Calculated properties

Zr3Nb2Sn3 [P6_3/mcm], Cd substitutional on Sn, 1 in 12 by mBEEF => average DOS within approximately ±0.4 eV of the Fermi level 0.623 states/eV per atom